Computed values

Within DFT-PBEsol, the fcc Cu Σ3(111)[1-10] symmetric tilt GB (coherent twin) with Al solute (1.51 solute atoms/nm²) (remark: the same calculation in r2SCAN missed its lab check; the solute's site lies off the boundary plane) is found to have an impurity segregation energy at its preferred segregation site, relative to its preferred site in bulk copper (negative if bound) of 0.00 eV.